compound  space group  functional  unit-cell edge length a [Å]  cell parameter along the b axis [Å]  lattice parameter c [Å]  density ρ [g/cm³]  mean NN distance [Å]  lattice parameter β (conventional cell) [deg]
HfTiN2Cl2  P21/m  PBE+D3(BJ)  8.025  3.374  8.867  5.032  2.187  116.6